* missing oxygen atom with 2 added hydrogen atoms near the interface of SiO₂ with the polar faces of GaN, 0.7 Å into amorphous SiO₂ from interface 1 (Ga face, (0001), of GaN): TASK (remark: one site in one model; one charge is only metastable; the passivant doesn't stay bonded at the defect; the same calculation in HSE06 missed its lab check) energy of the +4/+2 transition level relative to the valence-band edge of GaN -0.27 eV, energy of the +3/+2 transition level relative to the valence-band edge of GaN -1.86 eV